Simulation summary

| formula | space group | method | calculated electronic band gap [eV] |
|---|---|---|---|
| PtGe2O6 | P42/mnm | DFT-HSE06 | 3.37 |
| PbBiS3Cl | C2/m | DFT-HSE06 | 1.56 |